Calculated properties

We ran r2SCAN+rVV10//rev-vdW-DF2 on an adlayer of CuCp on Al/Cu-terminated θ-CuAl2(101) (1.41 nm² cell) (remark: not checked against measurements; at best metastable in rev-vdW-DF2; lies above a mixture of thinner and denser layers in rev-vdW-DF2) and found that its E$_f$ per adsorbate at 2.1 nm⁻² (average, referenced to Cu(s), CH$_4$(g) and H$_2$(g)) is 5.95 eV.

We ran r2SCAN+rVV10//rev-vdW-DF2 on an adlayer of atomic Si on Ir(100) (1.19 nm² cell) and found that its mean formation energy per adsorbate at 0.8 per nm², against SiH$_4$(g) and H$_2$(g) is -2.67 eV, its mean formation energy per adsorbate at 2.5 per nm², against SiH$_4$(g) and H$_2$(g) is -2.70 eV, its mean formation energy per adsorbate at 5.0 per nm², against SiH$_4$(g) and H$_2$(g) is -2.58 eV, its mean formation energy per adsorbate at 6.7 per nm², against SiH$_4$(g) and H$_2$(g) is -2.50 eV, its mean formation energy per adsorbate at 10.1 per nm², against SiH$_4$(g) and H$_2$(g) is -1.77 eV and its mean formation energy per adsorbate at 16.8 per nm², against SiH$_4$(g) and H$_2$(g) is -1.17 eV.

When atomic phosphorus adsorbed as a layer on Al-terminated Ni$_2$Al$_3$(10$\bar{1}$1) (1.21 nm² cell) is calculated with RPBE//rev-vdW-DF2 (remark: not checked against measurements), the mean formation energy per adsorbate at 0.8 per nm², against PH$_3$(g) and H$_2$(g) is -1.81 eV, the mean formation energy per adsorbate at 2.5 per nm², against PH$_3$(g) and H$_2$(g) is -1.77 eV, the mean formation energy per adsorbate at 4.1 per nm², against PH$_3$(g) and H$_2$(g) is -1.70 eV, the mean formation energy per adsorbate at 5.0 per nm², against PH$_3$(g) and H$_2$(g) is -1.38 eV, the mean formation energy per adsorbate at 6.6 per nm², against PH$_3$(g) and H$_2$(g) is -0.94 eV and the mean formation energy per adsorbate at 8.3 per nm², against PH$_3$(g) and H$_2$(g) is -0.70 eV.